Computed values

formula, space group, case, method, remark, "trace of the relaxation volume tensor for q = -2, EF at the VBM [Å^3]", "ΔV_rel (q = -2, EF = EC) [Å^3]"
cubic Sc2O3, "Ia-3, no. 206", "Hf_Sc–V_Sc, in the lowest-energy configuration along its migration path", r²SCAN, not checked against measurements, 8.0, 5.3